Simulation summary

Crystal, System, Theory, Remark, Result
unsupported 4-cation-layer ZrO₂ (010) slab cleaved from the antipolar Pbca phase, "10.1 x 5.3 x 5.1 Å reference cell for hkl, uncovered surfaces", one-shot HSE06 on r2SCAN+rVV10 orbitals and geometries, this method missed its lab check; the k-mesh can miss a band edge, ionisation potential from the bulk valence band maximum averaged over the two faces 9.63 eV
a free-standing (100) film of 4 cation layers cut from polar orthorhombic (Pca21) Hf0.5Zr0.5O2, "polar axis c, Hf and Zr in alternate planes, bare", HSE06 on r2SCAN+rVV10 geometries, not checked against measurements; it may have no barrier to the lower form; only metastable; the k-mesh can miss a band edge, IE (positive polar face) 8.27 eV; E_vac − E_VBM at the negative polar surface 8.32 eV; χ (P⁺ surface) 3.09 eV; electron affinity (negative polarization face) 3.13 eV; calculated band gap E_g (counting any surface states) 5.19 eV
Pca2_1 HfO₂ (001) slab in vacuum (4 cation layers), "P_s along c, 1 × (OH⁻ on the + face, H⁺ on the − face) adsorbed per cell of area 26 Å²", r2SCAN+rVV10, the same calculation in HSE06 missed its lab check; sensitive to the arrangement of H; the k-mesh can miss a band edge, bulk-referenced ionization potential of the positively polarized surface 7.01 eV; depth of the bulk valence band maximum below the vacuum level of the negative polar face 7.03 eV